DFT (PBEsol) gives monoclinic NaLiAs₂Se₄ (Cm, No. 8) (-1% uniaxial strain along [010]) a largest As–ligand distance in the first coordination shell of 2.770 angstrom and a mean lateral strain ε_lat of 0.279 %.

DFT (PBE) gives GaAlAsBi (Pmm2) (+1% uniaxial strain along [001]) a largest As–ligand distance in the first coordination shell of 2.566 angstrom and a mean lateral strain ε_lat of -0.301 %.

DFT (PBEsol) gives orthorhombic InAl₂As₂Sb (Imm2, No. 44) (+1.6% uniaxial strain along [010]) a largest As–ligand distance in the first coordination shell of 2.653 angstrom and a mean lateral strain ε_lat of -0.446 %.

PBE+D3(BJ) predicts that monoclinic CdAsTe₃ (C2/m, No. 12) (-3% biaxial strain in the (001) plane) has a largest As–ligand distance in the first coordination shell of 2.570 angstrom and a (001) out-of-plane strain of 1.671 %.

DFT (PBEsol) gives orthorhombic LiFe₂ZnAs₂ (Pmma, No. 51) (+2% biaxial strain in the (001) plane) a largest As–ligand distance in the first coordination shell of 2.832 angstrom and a (001) out-of-plane strain of -1.407 %.

DFT (PBEsol) gives orthorhombic GaAl₃As₄ (Amm2, No. 38) (-1.2% biaxial strain in the (100) plane) a largest As–ligand distance in the first coordination shell of 2.454 angstrom and a (100) out-of-plane strain of 0.778 %.

DFT (PBE) predicts that monoclinic Ga₇AlP₃As₅ (Cm, No. 8) (+3% uniaxial strain along [001]) has a largest As–ligand distance in the first coordination shell of 2.528 angstrom and a mean lateral strain ε_lat of -0.615 %.

DFT (PBEsol) gives B3NPAs (Cm) (at 10 GPa) a largest As–ligand distance in the first coordination shell of 2.052 angstrom and a ΔV/V of -4.910 %.

DFT (PBEsol) gives monoclinic Ga₃Al₄P₂As₅ (Cm, No. 8) (-1% biaxial strain in the (010) plane) a largest As–ligand distance in the first coordination shell of 2.444 angstrom and a (010) out-of-plane strain of 0.630 %.

r2SCAN meta-GGA predicts that In2Ga5As7 (P1) has a largest As–ligand distance in the first coordination shell of 2.632 angstrom.

DFT (PBEsol) gives orthorhombic Nb₂AsP (Imm2, No. 44) (-0.8% biaxial strain in the (001) plane) a largest As–ligand distance in the first coordination shell of 2.598 angstrom and a (001) out-of-plane strain of 0.823 %.

PBE+D3(BJ) gives monoclinic As₂Se₃ (C2/m, No. 12) (-1% uniaxial strain along [001]) a largest As–ligand distance in the first coordination shell of 2.769 angstrom and a mean lateral strain ε_lat of 0.245 %.

DFT (PBEsol) predicts that orthorhombic InAlPAs (Pmm2, No. 25) (-2% uniaxial strain along [100]) has a largest As–ligand distance in the first coordination shell of 2.592 angstrom and a mean lateral strain ε_lat of 0.550 %.

r2SCAN meta-GGA predicts that orthorhombic GaAlNAs (Pmm2, No. 25) (+0.75% uniaxial strain along [100]) has a largest As–ligand distance in the first coordination shell of 2.378 angstrom and a mean lateral strain ε_lat of -0.234 %.

DFT (PBE) predicts that monoclinic Ga₈As₅Sb₃ (Cm, No. 8) (+1.5% uniaxial strain along [001]) has a largest As–ligand distance in the first coordination shell of 2.574 angstrom and a mean lateral strain ε_lat of -0.321 %.

DFT (PBEsol) predicts that orthorhombic Co₂PAs (Pmc2₁, No. 26) (-3.6% biaxial strain in the (001) plane) has a largest As–ligand distance in the first coordination shell of 2.363 angstrom and a (001) out-of-plane strain of 3.533 %.